Computed values

With r²SCAN+rVV10, we obtain for NaSc2Te4 [R-3m] a formation energy per atom of -1.24 eV per atom.
Calculations on La8Rh7 [P-3m1] with r²SCAN yield a formation energy per atom of -0.77 eV per atom.
Calculations on Re7CN2 [P-6m2] with r²SCAN yield a formation energy per atom of -0.09 eV per atom.
With r²SCAN, we obtain for Sc2AsS [P63/mmc] a formation energy per atom of -1.84 eV per atom.
With r²SCAN, we obtain for CaGa2Te4 [I-4] a formation energy per atom of -0.77 eV per atom.
Calculations on Ta2VSe2S4 [Cm] with r²SCAN+rVV10 yield a formation energy per atom of -1.09 eV per atom.
With r²SCAN, we obtain for Tm4RhIn [F-43m] a formation energy per atom of -0.66 eV per atom.
Calculations on NiNb2O6 [P42/mnm] with HSE yield a formation energy per atom of -2.48 eV per atom.
Calculations on La5Se2S5 [C2/m] with GGA-PBEsol yield a formation energy per atom of -2.14 eV per atom.
Calculations on Sr2Zr11CdAl2Bi2 [I4/mmm] with GGA-PBEsol yield a formation energy per atom of -0.37 eV per atom.
Calculations on MgGeAs2 [I-42d] with r²SCAN yield a formation energy per atom of -0.36 eV per atom.
With r²SCAN, we obtain for Cd3Sc2Ge3O12 [Ia-3d] a formation energy per atom of -2.23 eV per atom.
Calculations on HgBe3Br6 [R-3] with r²SCAN+rVV10 yield a formation energy per atom of -0.96 eV per atom.
With r²SCANh, we obtain for Cu16Zn7SnSi8Te16S16 [P2] a formation energy per atom of -0.43 eV per atom.
With r²SCAN+rVV10, we obtain for Sn6Nb5Se16 [C2] a formation energy per atom of -0.76 eV per atom.
With r²SCAN, we obtain for In7Ga5O18 [Cm] a formation energy per atom of -1.93 eV per atom.
With r²SCAN+rVV10, we obtain for Mg2HfTiN4 [C2] a formation energy per atom of -1.66 eV per atom.
With r²SCAN+rVV10, we obtain for Cs3(PF6)Te [P4/mbm] a formation energy per atom of -2.52 eV per atom.
With HSE, we obtain for YAu3Sc2O6 [P63/mcm] a formation energy per atom of -2.31 eV per atom.
With r²SCAN, we obtain for La6N5F [C2/m] a formation energy per atom of -1.84 eV per atom.
Calculations on Cd14GeSe16 [Cm] with r²SCAN+rVV10 yield a formation energy per atom of -0.65 eV per atom.
With r²SCAN+rVV10, we obtain for Li2Hg3Cd6GeTe4Se8 [P222] a formation energy per atom of -0.57 eV per atom.
With r²SCAN+U, we obtain for LiMnP3O9 [P-6c2] a formation energy per atom of -2.42 eV per atom.
With r²SCAN, we obtain for NiAs-type NiSb a formation energy per atom of -0.26 eV per atom. Measurements on it find a formation enthalpy of -68 kJ/mol.